MoB3As5 (space group P63mc) by r²SCAN → volume 15.4 Å³/atom
BaSr2Be4Si4B4O21 (space group Pmn21) by r²SCAN → volume 10.0 Å³/atom
TiCl2 (space group P63/mmc), no spin by HSE06+D3 → volume 18.0 Å³/atom
Ti4NbCN4 (space group R3m) by PBEsol → volume 9.7 Å³/atom
HfTiNb2O6N2 (space group P-1) by r²SCAN → volume 10.8 Å³/atom
TbBiV2W2O12 (space group Pc) by r2SCAN+U → volume 12.0 Å³/atom
NiSnO3 (space group R3c) by r2SCAN+U → volume 11.0 Å³/atom
K2NiTe2 (potassium nickel telluride) (space group Immm) by r2SCAN+rVV10 → volume 30.5 Å³/atom